Calculations on Au4AgPd (C2/m) with r²SCAN yield an E_f of -0.09 eV/atom.